Calculated properties

1. SiO2 on the (0001) and (000-1) surfaces of 4H-SiC, added C atom (bonded to 2 C at 1.47 to 1.49 Å and 2 Si at 1.95 to 2.01 Å; 2.2 Å into the 4H-SiC from the interface at the C face (000-1) of 4H-SiC) at interstitial C (charge -1; spin moment 1 μB; 2.2 Å into the 4H-SiC from the interface at the C face (000-1) of 4H-SiC) in a stack: hybrid DFT (HSE06) (remark: one small model of the interface) intrinsic-atomic-orbital (IAO) charge of C (ground state) -0.49 e